DFT results

| Formula | Symmetry | System | Theory | Result |
|---|---|---|---|---|
| ordered GaSe₀.₈₇₅S₀.₁₂₅ | Cm | +2.25% shear strain between [100] and [010] | PBE+D3(BJ) | mean distance to the nearest neighbour 2.442 Å; shortest distance from Ga to its first shell of neighbours 2.374 Å; longest distance from Ga to its first shell of neighbours 2.496 Å |
| SeTeW | - | sheet, +1.2% biaxial strain in its plane | r²SCAN | mean distance to the nearest neighbour 2.616 Å; height between the outermost atoms 3.431 Å; shortest distance from Se to its first shell of neighbours 2.564 Å; longest distance from Se to its first shell of neighbours 2.564 Å |
| Ga3PAsSb | Imm2 | on the lattice of Al3PAsSb | r²SCAN | mean distance to the nearest neighbour 2.473 Å; mean distance from the Ga site to its 4 nearest neighbours 2.503 Å |
| Al₂As₃Ga | P3m1 | +1.5% biaxial strain in the (0001) plane, other dimensions held | r²SCAN | mean distance to the nearest neighbour 2.471 Å; shortest distance from As to its first shell of neighbours 2.469 Å; longest distance from As to its first shell of neighbours 2.489 Å |
| CuF₆Pb | P-1 | +1.5% shear strain between [001] and [100] | GGA-PBEsol | mean distance to the nearest neighbour 1.972 Å; shortest distance from F to its first shell of neighbours 1.922 Å; longest distance from F to its first shell of neighbours 2.126 Å |
| ordered CdSe₀.₄Te₀.₆ | R3m | on the lattice of Hg5Se2Te3 | GGA-PBEsol | mean distance to the nearest neighbour 2.721 Å; mean distance from the Cd site to its 4 nearest neighbours 2.761 Å |
| PtS₄Sn | C2/m | on the lattice of SnPtSe4 | PBE+D3(BJ) | mean distance to the nearest neighbour 2.467 Å; mean distance from the S site to its 3 nearest neighbours 2.544 Å |
| Y3Sc2GaN6 | P3m1 | +1.6% biaxial strain in the (11-20) plane, other dimensions held | GGA-PBEsol | mean distance to the nearest neighbour 2.310 Å; shortest distance from N to its first shell of neighbours 2.207 Å; longest distance from N to its first shell of neighbours 2.422 Å |
| layered lithium niobite | - | +1% biaxial strain in the (0001) plane, other dimensions held | GGA-PBE | mean distance to the nearest neighbour 2.149 Å; shortest distance from Li to its first shell of neighbours 2.147 Å; longest distance from Li to its first shell of neighbours 2.147 Å |
| MoRh₃ | P6₃/mmc | on the lattice of MoCo3 | GGA-PBE | mean distance to the nearest neighbour 2.517 Å; mean distance from the Rh site to its 12 nearest neighbours 2.535 Å |
| tantalum disulphide | - | sheet | GGA-PBEsol | mean distance to the nearest neighbour 2.460 Å; height between the outermost atoms 3.116 Å; lattice constant a 3.297 Å; mean distance from the Ta site to its 6 nearest neighbours 2.460 Å |
| CaO₈Sc₂Si₂ | P-3c1 | -2.4% biaxial strain in the (0001) plane, other dimensions held | GGA-PBE | mean distance to the nearest neighbour 1.733 Å; shortest distance from Ca to its first shell of neighbours 2.362 Å; longest distance from Ca to its first shell of neighbours 2.362 Å |
| B₅N₈Sb₃ | P3m1 | on the lattice of Al3B5N8 | r2SCAN+D3(BJ) | mean distance to the nearest neighbour 1.719 Å; mean distance from the Sb site to its first shell of neighbours 2.108 Å |
| V2Cl3Br3 | - | sheet | GGA-PBE | mean distance to the nearest neighbour 2.443 Å; height between the outermost atoms 2.822 Å; lattice constant a 6.434 Å; mean distance from the V site to its 6 nearest neighbours 2.463 Å |
| Mg2CdZnS4 | I-42m | +2.4% biaxial strain in the (001) plane, other dimensions held | GGA-PBE | mean distance to the nearest neighbour 2.456 Å; shortest distance from Cd to its first shell of neighbours 2.608 Å; longest distance from Cd to its first shell of neighbours 2.608 Å |
| As₂CaGa₂ | P2₁/c | on the lattice of BaGa2As2 | GGA-PBEsol | mean distance to the nearest neighbour 2.627 Å; mean distance from the Ca site to its 8 nearest neighbours 3.338 Å |